Computed values

- tetragonal Ga2Se2Te [I41md], Na_Ga, site fraction 1/12: r2SCAN meta-GGA lattice constant a 7.434 Å, lattice constant c 10.98 Å, mean distance from the doped site to its 4 nearest neighbours 2.904 Å, change in volume per atom 4.128 %
- monoclinic SrAu6Ga2 [C2/m], neutral V_Sr, 36-atom supercell: r2SCAN-L density of states within about 0.4 eV of the Fermi level 0.338 states/eV per atom